Simulation summary

Compound & Case & Functional & Remark & Electron energy at the peak of the ionization cross section [eV] \\
\hline
gaseous AlH3(PH3) & name: trihydrido(phosphine)aluminium & binary-encounter-Bethe (BEB) theory on G0W0 levels//ωB97X-D3(BJ) & not checked against measurements & 56 \\
gaseous InMe(tBu) & name: (tert-butyl)(methyl)indium & binary-encounter-Bethe (BEB) theory on G0W0 levels//ωB97X-D3(BJ) & not checked against measurements & 70 \\
gaseous 4-ClC6H4NH2 & name: 4-chloroaniline & binary-encounter-Bethe (BEB) theory on G0W0 levels//ωB97X-D3(BJ) & not checked against measurements & 72 \\
gaseous Si(OH)2(OMe) & name: dihydroxo(methoxo)silicon & binary-encounter-Bethe (BEB) theory on G0W0 levels//ωB97X-D3(BJ) & not checked against measurements & 84 \\
gaseous Al(SiH3) & name: (silyl)aluminium & binary-encounter-Bethe (BEB) theory on G0W0 levels//ωB97X-D3(BJ) & not checked against measurements & 48 \\
gaseous PCl2(NEt2) & name: dichloro(diethylamino)phosphine & binary-encounter-Bethe (BEB) theory on G0W0 levels//ωB97X-D3(BJ) & not checked against measurements & 70 \\
gaseous TeMe(NCO) & name: (isocyanato)(methyl)tellurium & binary-encounter-Bethe (BEB) theory on G0W0 levels//ωB97X-D3(BJ) & not checked against measurements & 72 \\
gaseous Ga(CF3) & name: (trifluoromethyl)gallium & binary-encounter-Bethe (BEB) theory on G0W0 levels//ωB97X-D3(BJ) & not checked against measurements & 103 \\
gaseous BH & name: boron monohydride & binary-encounter-Bethe (BEB) theory on G0W0 levels//ωB97X-D3(BJ) & not checked against measurements & 58 \\
gaseous AlH(OtBu) & name: (tert-butoxo)hydridoaluminium & binary-encounter-Bethe (BEB) theory on G0W0 levels//ωB97X-D3(BJ) & not checked against measurements & 71 \\
gaseous InCl2(NSi2H6) & name: dichloro(disilylamido)indium & binary-encounter-Bethe (BEB) theory on G0W0 levels//ωB97X-D3(BJ) & not checked against measurements & 69 \\
gaseous B(iPr)Cl2 & name: dichloro(isopropyl)borane & binary-encounter-Bethe (BEB) theory on G0W0 levels//ωB97X-D3(BJ) & not checked against measurements & 71 \\